Relaxed structures from a DFT study of the Ga vacancy at the perfect basal screw dislocation in GaN (P63mc)

They can include metastable forms and reference structures, such as a clean host or a free molecule. Learned potentials proposed many of the starting structures, and made any amorphous part.

The defect in the dipole's cell (Ga287N288, charge +3), relaxed in r2SCAN:
575
Lattice="16.6421 -15.5336 1.5917 16.5744 15.5336 -1.592 0 0 12.7345" pbc="T T T"
Ga 10.356 8.085 -0.683
N 23.263 7.453 -0.58
Ga 12.192 10.674 -0.57
N 12.199 7.469 -0.511
N 21.435 10.047 -0.467
Ga 12.217 5.512 -0.425
Ga 23.241 5.518 -0.402
N 17.734 7.462 -0.374
Ga 15.895 8.095 -0.402
Ga 21.417 8.099 -0.444
N 15.895 10.053 -0.446
Ga 17.74 10.677 -0.408
N 17.732 12.634 -0.359
Ga 15.902 13.263 -0.371
N 15.902 4.874 -0.287
N 21.428 4.864 -0.282
Ga 17.737 5.51 -0.26
N 12.199 2.272 -0.165
Ga 15.882 2.923 -0.093
N 17.711 2.278 -0.031
N 23.23 2.276 0.024
Ga 21.39 2.911 -0.024
N 15.909 -0.312 0.17
N 21.439 -0.322 0.242
Ga 12.23 0.329 0.203
Ga 17.739 0.329 0.162
N 3.87 2.264 0.176
N 17.752 -2.902 0.335
Ga 15.916 -2.257 0.318
Ga 23.263 0.328 0.344
N 12.236 -2.914 0.413
Ga 21.435 -2.273 0.404
N 10.42 -0.321 0.395
Ga 12.236 -4.848 0.519
N 23.277 -2.913 0.541
Ga 7.616 2.898 0.541
Ga 23.29 -4.867 0.594
Ga 10.406 -2.259 0.557
N 7.613 4.847 0.584
N 10.404 -5.516 0.7
N 27.022 -0.303 0.737
N 27 -5.487 0.832
Ga 26.982 -2.271 0.816
Ga 25.96 5.499 0.84
Ga 9.442 5.491 0.939
N 9.424 7.446 0.898
Ga 6.7 -4.85 0.982
N 6.692 -2.899 0.983
Ga 24.184 8.096 0.984
N 13.128 10.055 1.027
N 28.828 -2.885 1.064
Ga 13.128 8.095 1.088
Ga 14.97 10.676 1.142
Ga 20.505 10.679 1.135
Ga 4.857 -2.276 1.172
Ga 28.802 0.313 1.197
N 9.391 2.251 1.244
N 24.193 4.844 1.19
N 13.145 4.871 1.194
N 14.968 7.466 1.188
N 20.5 7.456 1.164
Ga 18.658 8.093 1.211
N 18.664 10.046 1.179
N 14.964 12.637 1.195
Ga 18.665 13.259 1.243
N 32.523 -0.305 1.33
Ga 6.65 0.344 1.299
N 18.665 4.867 1.343
Ga 14.978 5.511 1.286
Ga 20.496 5.506 1.308
N 4.838 -0.325 1.363
Ga 1.16 0.313 1.412
Ga 13.13 2.923 1.417
N 14.959 2.28 1.509
Ga 18.642 2.915 1.54
N 15.007 -13.259 1.635
N 20.476 2.271 1.59
Ga 24.095 2.896 1.638
Ga 18.71 -12.615 1.707
Ga 14.986 0.332 1.744
N 28.883 2.269 1.715
N 13.162 -0.316 1.81
N 18.668 -0.316 1.771
Ga 20.499 0.32 1.807
Ga 4.808 2.917 1.809
N 18.705 -10.669 1.89
Ga 15.081 -9.966 1.913
N 14.996 -2.902 1.925
Ga 18.676 -2.263 1.917
N 25.751 2.095 1.88
Ga 27.2 3.081 1.948
Ga 13.369 -12.456 2.011
N 13.208 -10.599 2.036
Ga 20.55 -10.027 1.973
N 15.016 -8.052 1.995
Ga 18.701 -7.432 1.997
N 18.686 -5.49 1.996
Ga 15.006 -4.841 2.006
N 20.513 -2.912 1.994
Ga 13.161 -2.258 1.977
N 24.166 -0.372 1.988
Ga 9.442 0.326 1.976
N 6.594 2.234 2.001
N 20.529 -8.084 2.069
Ga 13.174 -7.425 2.077
N 13.166 -5.495 2.095
Ga 20.528 -4.86 2.051
N 24.225 -5.505 2.206
N 9.461 -2.909 2.191
Ga 24.182 -2.302 2.155
Ga 6.668 5.48 2.164
N 9.467 -8.117 2.307
Ga 24.227 -7.461 2.257
Ga 9.468 -4.849 2.302
Ga 25.97 0.283 2.277
N 27.059 4.924 2.328
Ga 26.057 -4.861 2.403
N 26.045 -2.897 2.386
Ga 10.355 8.083 2.499
N 7.637 -5.495 2.559
Ga 7.639 -2.255 2.563
N 10.388 4.855 2.574
N 23.265 7.447 2.605
Ga 12.19 10.674 2.606
Ga 29.77 -2.272 2.687
N 12.197 7.463 2.672
Ga 21.421 8.095 2.74
N 15.897 10.049 2.736
N 21.436 10.044 2.715
N 3.924 -2.904 2.762
N 7.679 -0.313 2.755
N 29.772 -0.304 2.766
Ga 10.379 2.913 2.832
Ga 12.216 5.508 2.757
Ga 23.246 5.503 2.796
N 17.735 7.459 2.809
Ga 15.896 8.092 2.779
Ga 17.74 10.674 2.774
N 17.734 12.629 2.824
Ga 15.901 13.255 2.805
Ga 31.611 0.31 2.945
N 15.903 4.871 2.895
N 21.424 4.861 2.91
Ga 17.738 5.506 2.922
N 2.076 -0.32 2.984
Ga 3.912 0.329 2.996
N 12.2 2.271 3.018
N 17.719 2.278 3.145
Ga 15.887 2.92 3.087
Ga 21.365 2.908 3.184
N 17.782 -13.271 3.271
Ga 16.005 -12.6 3.298
Ga 17.742 0.328 3.342
N 23.167 2.252 3.263
N 15.912 -0.31 3.351
N 21.407 -0.336 3.435
Ga 12.231 0.328 3.386
N 3.873 2.264 3.36
Ga 29.852 2.957 3.36
N 15.955 -10.662 3.482
Ga 17.808 -10.014 3.491
N 17.755 -2.901 3.516
Ga 15.919 -2.254 3.5
Ga 23.231 0.304 3.528
N 21.465 -10.667 3.566
N 17.772 -8.075 3.582
Ga 15.948 -7.411 3.592
N 15.927 -5.478 3.599
Ga 17.77 -4.843 3.582
N 12.239 -2.912 3.595
Ga 21.427 -2.283 3.591
N 10.42 -0.321 3.578
Ga 12.29 -9.923 3.685
N 12.254 -8.024 3.697
Ga 21.459 -7.456 3.676
N 21.447 -5.509 3.656
Ga 12.241 -4.848 3.699
N 23.262 -2.939 3.736
Ga 10.408 -2.26 3.741
Ga 7.617 2.899 3.724
N 23.296 -8.101 3.83
Ga 23.284 -4.883 3.781
N 7.612 4.848 3.768
Ga 10.395 -7.429 3.885
N 10.401 -5.495 3.882
N 26.992 -0.306 3.914
N 26.997 -5.492 4.013
Ga 26.976 -2.27 3.995
Ga 26.011 5.523 3.983
Ga 9.442 5.488 4.122
N 9.424 7.442 4.081
Ga 6.698 -4.845 4.168
N 6.693 -2.896 4.166
N 28.821 -2.896 4.239
Ga 24.189 8.102 4.168
N 13.128 10.046 4.206
N 20.5 7.456 4.348
Ga 13.129 8.089 4.267
Ga 14.97 10.669 4.322
Ga 20.507 10.676 4.318
Ga 4.858 -2.275 4.354
Ga 28.795 0.292 4.36
N 9.392 2.252 4.428
N 24.229 4.84 4.369
N 13.144 4.87 4.378
N 14.968 7.462 4.37
Ga 18.658 8.091 4.393
N 18.666 10.043 4.361
N 14.962 12.629 4.377
Ga 18.67 13.256 4.422
N 4.839 -0.324 4.545
N 32.537 -0.319 4.52
Ga 6.651 0.344 4.481
N 18.661 4.868 4.528
Ga 14.978 5.507 4.468
Ga 20.493 5.507 4.494
Ga 1.163 0.314 4.598
Ga 13.131 2.922 4.6
N 14.961 2.28 4.69
Ga 18.627 2.917 4.73
N 15.051 -13.265 4.84
N 20.447 2.268 4.789
Ga 24.111 2.884 4.824
Ga 18.712 -12.617 4.898
Ga 14.988 0.332 4.927
N 28.874 2.267 4.855
N 13.163 -0.314 4.994
N 18.655 -0.319 4.959
Ga 20.482 0.318 4.996
Ga 4.81 2.918 4.994
N 18.705 -10.67 5.073
Ga 15.065 -9.994 5.104
N 15.001 -2.893 5.109
Ga 18.671 -2.265 5.103
Ga 27.203 3.092 5.142
N 13.224 -10.647 5.2
Ga 20.549 -10.028 5.158
N 15.021 -8.062 5.181
Ga 18.7 -7.434 5.182
N 18.683 -5.492 5.181
Ga 20.525 -4.865 5.236
Ga 15.014 -4.829 5.194
N 20.505 -2.918 5.182
Ga 13.163 -2.257 5.16
N 24.159 -0.376 5.169
Ga 9.442 0.327 5.16
N 6.596 2.235 5.185
N 20.529 -8.085 5.255
Ga 13.196 -7.388 5.277
N 13.174 -5.466 5.288
Ga 24.178 -2.306 5.334
Ga 6.667 5.48 5.349
Ga 24.227 -7.466 5.442
N 24.223 -5.513 5.394
N 9.461 -2.904 5.376
N 25.745 2.138 5.358
N 9.464 -8.081 5.496
Ga 9.468 -4.844 5.489
Ga 25.967 0.282 5.452
N 27.074 4.94 5.502
Ga 26.054 -4.865 5.581
N 26.039 -2.904 5.57
N 7.634 -5.488 5.743
Ga 7.639 -2.253 5.747
Ga 10.354 8.079 5.681
Ga 29.766 -2.285 5.847
N 10.388 4.858 5.76
N 23.266 7.443 5.785
Ga 12.186 10.657 5.778
N 3.928 -2.906 5.945
N 7.678 -0.311 5.94
N 29.77 -0.313 5.941
Ga 12.217 5.51 5.942
N 12.199 7.467 5.858
Ga 21.423 8.093 5.923
N 15.9 10.043 5.916
N 21.436 10.044 5.899
Ga 10.379 2.915 6.016
Ga 23.258 5.494 5.963
N 17.735 7.459 5.993
Ga 15.896 8.088 5.96
Ga 17.744 10.67 5.956
N 17.742 12.625 6.005
Ga 15.912 13.244 5.977
Ga 31.613 0.296 6.119
N 15.899 4.873 6.081
N 21.428 4.862 6.091
Ga 17.734 5.507 6.106
N 2.086 -0.324 6.166
Ga 3.917 0.328 6.179
N 12.2 2.272 6.202
N 17.708 2.278 6.334
Ga 15.879 2.922 6.273
Ga 21.358 2.908 6.369
Ga 29.838 2.939 6.442
N 17.785 -13.272 6.462
Ga 15.987 -12.615 6.458
N 15.908 -0.309 6.539
Ga 17.737 0.329 6.531
N 23.153 2.248 6.456
N 3.876 2.263 6.545
N 21.399 -0.339 6.62
Ga 12.232 0.328 6.571
N 15.961 -10.672 6.673
Ga 17.804 -10.019 6.676
N 17.754 -2.902 6.704
Ga 15.919 -2.252 6.687
Ga 23.221 0.305 6.703
N 21.464 -10.667 6.751
Ga 12.318 -9.946 6.832
N 17.775 -8.078 6.768
Ga 15.95 -7.42 6.775
N 15.928 -5.483 6.786
N 21.445 -5.509 6.842
Ga 17.77 -4.845 6.768
N 12.239 -2.905 6.782
Ga 21.422 -2.284 6.774
N 10.42 -0.318 6.763
N 12.264 -8.034 6.875
Ga 21.458 -7.456 6.861
Ga 12.242 -4.839 6.889
N 23.259 -2.939 6.921
Ga 10.407 -2.257 6.926
Ga 7.616 2.899 6.909
N 23.295 -8.1 7.017
Ga 23.283 -4.883 6.965
N 7.613 4.849 6.952
Ga 10.404 -7.428 7.067
N 10.406 -5.491 7.068
N 26.987 -0.311 7.11
Ga 26.016 5.514 7.136
N 26.992 -5.497 7.195
Ga 26.971 -2.277 7.171
Ga 9.442 5.492 7.308
N 9.424 7.45 7.268
Ga 24.191 8.1 7.344
Ga 6.698 -4.842 7.352
N 6.692 -2.893 7.351
N 28.815 -2.915 7.404
N 13.126 10.065 7.395
Ga 4.857 -2.275 7.539
Ga 28.792 0.267 7.513
N 24.234 4.834 7.548
N 20.498 7.459 7.531
Ga 13.127 8.097 7.454
N 18.664 10.045 7.547
Ga 14.983 10.656 7.506
Ga 20.506 10.677 7.501
N 9.391 2.253 7.613
N 13.143 4.873 7.563
N 14.967 7.469 7.555
Ga 18.657 8.092 7.577
N 14.985 12.615 7.557
Ga 18.667 13.255 7.609
N 4.839 -0.324 7.731
N 32.55 -0.328 7.694
Ga 6.651 0.344 7.667
N 18.657 4.869 7.71
Ga 14.976 5.512 7.653
Ga 20.488 5.51 7.67
Ga 1.175 0.305 7.775
Ga 13.128 2.924 7.785
N 14.957 2.282 7.877
Ga 18.62 2.918 7.914
N 15.042 -13.279 8.023
N 20.44 2.268 7.975
N 28.852 2.251 8.025
Ga 24.125 2.876 7.993
Ga 18.717 -12.618 8.075
N 18.657 -0.319 8.147
Ga 14.985 0.333 8.113
N 13.162 -0.314 8.18
Ga 20.486 0.32 8.183
Ga 4.809 2.917 8.18
N 18.704 -10.672 8.261
Ga 15.064 -10.008 8.282
Ga 20.548 -10.028 8.344
N 14.999 -2.898 8.294
Ga 13.162 -2.257 8.348
Ga 18.672 -2.265 8.29
Ga 9.442 0.328 8.344
N 13.222 -10.673 8.384
N 15.02 -8.075 8.367
N 20.529 -8.084 8.442
Ga 18.699 -7.436 8.367
N 18.685 -5.493 8.368
Ga 20.527 -4.861 8.422
Ga 15.012 -4.835 8.378
N 20.509 -2.914 8.373
N 24.153 -0.369 8.351
N 6.595 2.235 8.37
Ga 27.171 3.059 8.385
Ga 13.196 -7.401 8.458
N 13.173 -5.477 8.475
Ga 24.169 -2.298 8.514
Ga 6.667 5.48 8.532
Ga 24.225 -7.46 8.628
N 24.22 -5.503 8.583
N 9.461 -2.907 8.562
Ga 25.953 0.285 8.627
N 9.466 -8.087 8.678
Ga 9.469 -4.849 8.673
N 26.034 -2.903 8.748
N 25.707 2.135 8.73
N 27.059 4.915 8.675
Ga 26.053 -4.87 8.762
N 7.635 -5.489 8.925
Ga 7.639 -2.255 8.933
N 10.389 4.86 8.943
Ga 10.357 8.089 8.867
Ga 29.795 -2.357 8.982
N 23.264 7.449 8.963
N 12.199 7.472 9.041
Ga 12.193 10.679 8.975
N 3.926 -2.906 9.13
N 29.813 -0.369 9.056
N 7.679 -0.311 9.124
Ga 12.216 5.513 9.126
Ga 23.239 5.507 9.119
Ga 15.895 8.091 9.149
Ga 21.42 8.097 9.105
N 15.898 10.048 9.109
N 21.435 10.046 9.084
Ga 17.744 10.672 9.142
Ga 10.378 2.917 9.2
N 17.735 7.462 9.177
N 17.735 12.628 9.193
Ga 15.906 13.248 9.17
Ga 31.639 0.269 9.29
N 15.899 4.875 9.265
N 21.418 4.867 9.268
Ga 17.735 5.509 9.29
N 2.08 -0.324 9.355
Ga 3.914 0.328 9.365
N 12.198 2.273 9.387
Ga 29.965 3.003 9.386
N 17.707 2.28 9.521
Ga 15.878 2.924 9.458
Ga 21.346 2.917 9.546
N 17.792 -13.279 9.645
Ga 16.009 -12.625 9.607
N 23.149 2.273 9.638
N 15.908 -0.31 9.723
Ga 17.737 0.33 9.715
N 3.87 2.263 9.73
N 21.421 -0.327 9.81
Ga 12.23 0.329 9.755
N 15.951 -10.688 9.863
N 21.465 -10.668 9.935
Ga 17.803 -10.022 9.861
N 17.751 -2.904 9.888
Ga 15.917 -2.254 9.871
N 10.42 -0.321 9.947
Ga 23.24 0.338 9.889
Ga 12.289 -9.964 9.992
N 17.769 -8.082 9.954
Ga 15.943 -7.426 9.957
Ga 21.462 -7.449 10.045
N 15.925 -5.49 9.971
N 21.455 -5.499 10.027
Ga 17.767 -4.847 9.952
N 12.237 -2.916 9.967
Ga 21.429 -2.273 9.962
N 12.261 -8.06 10.058
Ga 12.239 -4.852 10.075
N 23.277 -2.904 10.125
Ga 10.407 -2.26 10.11
Ga 7.617 2.899 10.092
N 7.614 4.849 10.135
N 23.295 -8.1 10.201
Ga 23.29 -4.862 10.158
Ga 10.398 -7.448 10.253
N 10.403 -5.509 10.255
N 26.988 -0.301 10.293
Ga 25.992 5.459 10.291
N 27 -5.476 10.383
Ga 26.935 -2.314 10.357
N 9.426 7.451 10.449
Ga 6.7 -4.848 10.535
N 6.693 -2.897 10.535
Ga 9.443 5.493 10.49
Ga 24.192 8.083 10.53
N 28.828 -2.842 10.599
Ga 28.827 -0.147 10.632
Ga 13.127 8.1 10.638
N 13.126 10.068 10.577
Ga 4.858 -2.276 10.723
N 13.144 4.873 10.746
N 24.2 4.879 10.719
N 14.966 7.47 10.74
N 20.499 7.461 10.715
N 18.664 10.047 10.732
Ga 14.975 10.671 10.694
Ga 20.505 10.679 10.686
N 14.967 12.643 10.748
N 9.391 2.252 10.796
Ga 14.977 5.513 10.838
Ga 18.657 8.094 10.762
Ga 18.665 13.259 10.794
N 4.839 -0.325 10.915
N 32.532 -0.321 10.889
Ga 6.651 0.344 10.85
N 18.661 4.871 10.895
Ga 20.491 5.513 10.855
Ga 1.165 0.314 10.964
Ga 13.129 2.924 10.969
N 14.958 2.282 11.062
Ga 18.624 2.92 11.1
Ga 24.117 2.973 11.129
N 15.051 -13.306 11.208
N 20.445 2.273 11.157
Ga 18.709 -12.618 11.266
N 18.662 -0.317 11.327
Ga 14.985 0.333 11.296
N 18.705 -10.672 11.443
N 13.161 -0.315 11.363
Ga 20.489 0.326 11.364
Ga 4.81 2.917 11.361
Ga 15.066 -10.01 11.475
Ga 20.55 -10.027 11.525
Ga 18.701 -7.434 11.548
N 18.687 -5.492 11.549
N 14.995 -2.903 11.477
Ga 13.16 -2.258 11.529
Ga 18.672 -2.263 11.471
N 24.269 -0.261 11.539
Ga 9.442 0.327 11.527
N 13.192 -10.743 11.57
N 15.005 -8.087 11.552
N 20.53 -8.082 11.622
Ga 20.527 -4.857 11.605
Ga 15.005 -4.841 11.56
N 20.509 -2.909 11.552
N 6.595 2.235 11.552
N 26.098 2.504 11.626
Ga 13.174 -7.429 11.65
N 13.167 -5.501 11.663
N 9.46 -2.912 11.745
Ga 24.209 -2.248 11.709
Ga 6.668 5.48 11.716
Ga 24.227 -7.462 11.81
N 24.228 -5.507 11.761
N 27.098 3.212 11.806
N 26.981 4.676 11.839
N 9.47 -8.137 11.869
Ga 9.468 -4.853 11.855
N 26.045 -2.899 11.949
Ga 26.092 0.354 11.865
Ga 26.054 -4.867 11.959
N 7.638 -5.503 12.109
Ga 7.639 -2.256 12.115
N 10.389 4.859 12.126
N 3.923 -2.904 12.314
Ga 29.781 -2.306 12.252
N 7.679 -0.313 12.307
N 29.748 -0.238 12.289
Ga 10.378 2.916 12.383
N 2.077 -0.32 12.536
Ga 3.913 0.329 12.548
Ga 31.613 0.313 12.479
N 17.765 -13.27 12.828
Ga 15.975 -12.599 12.823
N 15.954 -10.668 13.043
Ga 17.809 -10.016 13.041
N 21.466 -10.668 13.117
N 17.771 -8.077 13.133
Ga 15.947 -7.417 13.135
N 15.927 -5.485 13.148
Ga 17.769 -4.844 13.133
Ga 12.249 -10.067 13.191
N 12.228 -8.137 13.238
Ga 21.462 -7.451 13.227
N 21.454 -5.501 13.207
N 23.296 -8.1 13.383
Ga 10.393 -7.452 13.429
